Calculated properties

HSE03 predicts that Hf4RuCo (I422) has an average volume per atom of 19 Å3/atom. WC predicts that Cu3Au-type Pt3Ti has an average band velocity magnitude at E_F of 2.490 10⁵ m/s. PET-OMAD-S (machine-learned potential) gives SrCaHf2N4 (P4mm) (+1.6% biaxial strain in the (001) plane) a strain energy of 5.021 meV/atom and an average in-plane stress (tensile positive) of 3.167 GPa. r²SCAN gives tetragonal NbVSi (P4/nmm) an E_f of -0.7 eV per atom.